- chalcopyrite CuGaSe2 in #122: hybrid DFT (HSE06) computed band gap 1.31 eV; vs experiment: band gap 1.63 eV (chalcopyrite, 298 K)
- ordered Mg0.5Zn0.5O in #187, +1.6% strain applied along the [0001] axis: DFT (PBEsol) computed band gap 1.21 eV; vs experiment: Mg0.5Zn0.5O (alloy): band gap 4.5 eV (film)
- ordered Al0.5Ga0.5N in #156, biaxial ε_∥ = -3%, (11-20) plane: BLYP computed band gap 2.83 eV
- CaF2 in Fm-3m, +1% biaxial strain in the (111) plane: GW (G₀W₀@PBE) computed band gap 10.87 eV; vs experiment: unstrained CaF2 (fluorite, Fm-3m): band gap 12.2 eV (low temperature)